crystal	system	functional	remark	result
adsorbate-free Al(111)	C atom (bonded to 2 H, O and C) of intact adsorbed EtOH, adsorbed at a surface density of 0.91 × 10¹⁴ per cm²	r2SCAN on r2SCAN+rVV10 geometries	-	ground-state Bader charge of C 0.43 e
(101)-oriented α-cristobalite SiO$_2$ with a single-silanol surface concentration of 4.9 × 10¹⁴ cm⁻²	C atom (in a molecule with no bond to the surface; bonded to 2 C and Si) of intact adsorbed SiPh(OMe)3, adsorbed at a surface density of 0.61 × 10¹⁴ per cm²	r2SCAN on r2SCAN+rVV10 geometries	-	ground-state Bader charge of C -0.69 e; final-state partial charge on C from Bader analysis, including the charge of the core hole -1.52 e; Bader electrons gained by the adsorbate upon core-hole creation (overestimates the charge transfer) 0.05
Si(100)-(2×1), with one OH and one H on each dimer, and every OH on the same side of the row	C atom (in C5H2F6O2; bonded to H and 2 C) of reacted hexafluoroacetylacetone (enol) (inserted into a surface Si-Si bond), coverage 0.85 per nm²	r2SCAN on r2SCAN+rVV10 geometries	other products may be lower	ground-state Bader charge of C 0.05 e; final-state partial charge on C from Bader analysis, including the charge of the core hole -1.19 e; Bader electrons gained by the adsorbate upon core-hole creation (overestimates the charge transfer) 0.21
amorphous HfO$_2$ with 6.7 OH groups/nm²	C atom (in C5HF6O2; bonded to O and 2 C; one of 2 alike) of reacted hexafluoroacetylacetone (enol) (split into C5HF6O2 (on Hf) and H (on O)), adsorbed at a surface density of 0.84 × 10¹⁴ per cm²	r2SCAN on r2SCAN+rVV10 geometries	one small patch, and a learned potential made the glass; other products may be lower; less sure, as electrons probably drifted into a level that the hole pulls down	final-state partial charge on C from Bader analysis, including the charge of the core hole -0.28 e; Bader electrons gained by the adsorbate upon core-hole creation (overestimates the charge transfer) 0.17
adsorbate-free Mo(110)	C atom (bonded to H and 2 C) of intact adsorbed Pt(MeCp)Me3, adsorbed at a surface density of 0.89 × 10¹⁴ per cm²	r2SCAN on r2SCAN+rVV10 geometries	partly dissociated, with a bond stretched by over 18%	ground-state Bader charge of C 0.01 e; final-state partial charge on C from Bader analysis, including the charge of the core hole -1.22 e; Bader electrons gained by the adsorbate upon core-hole creation (overestimates the charge transfer) 0.78
bare Ru(0001)	C atom (bonded to 2 F and C, and to Ru of the surface; C-F 1.35 to 1.48 Å, C-C 1.50 Å, C-surface Ru 2.10 Å) of intact adsorbed hexafluorobutadiene, coverage 0.99 per nm²	r2SCAN on r2SCAN+rVV10 geometries	-	ground-state Bader charge of C 0.88 e; final-state partial charge on C from Bader analysis, including the charge of the core hole 0.12 e; Bader electrons gained by the adsorbate upon core-hole creation (overestimates the charge transfer) 0.89
amorphous Al$_2$O$_3$ with a surface fluorine density of 7.2 nm⁻²	C atom (bonded to 3 H and N; one of 2 alike) of intact adsorbed SiMe3(NMe2), adsorbed at a surface density of 0.90 × 10¹⁴ per cm²	r2SCAN on r2SCAN+rVV10 geometries	one small patch, and a learned potential made the glass; the surface is metastable, as it has a lower form; a bond of the surface opens	ground-state Bader charge of C 0.21 e; final-state partial charge on C from Bader analysis, including the charge of the core hole -0.81 e; Bader electrons gained by the adsorbate upon core-hole creation (overestimates the charge transfer) 0.08; range of initial-state C 1s core-level shifts among like atoms (max − min) 0.33 eV
bare Ir(111)	C atom (bonded to 2 F, and to 2 Ir of the surface) of intact adsorbed CF2, coverage 0.98 per nm²	r2SCAN on r2SCAN+rVV10 geometries	-	ground-state Bader charge of C 1.01 e; final-state partial charge on C from Bader analysis, including the charge of the core hole 0.32 e; Bader electrons gained by the adsorbate upon core-hole creation (overestimates the charge transfer) 1.09